First-principles data

Compound & Space group & Theory & Result \\
\hline
AlAg$_2$ & Cm & GGA-PBEsol & mean density of states in a window of roughly ±0.2 eV centred on E$_F$ 0.279 states/eV per atom \\
alpha-Ti & P63/mmc & HSE & mean density of states in a window of roughly ±0.2 eV centred on E$_F$ 0.550 states/eV per atom; average electron speed at the Fermi level 4.306 10⁵ m/s \\